Computed values

Within r2SCAN, Li₂ScUS₄ (lithium scandium uranium sulfide) in No. 10 is found to have an average volume per atom of 19.6 Å3/atom.
Within r2SCAN, the Sc-Ti-Cu compound Sc₅TiCu₄ in No. 123 is found to have a mean Sc Bader volume of 12.3 Å³, a mean Ti Bader volume of 26.4 Å³ and a mean Cu Bader volume of 22.7 Å³.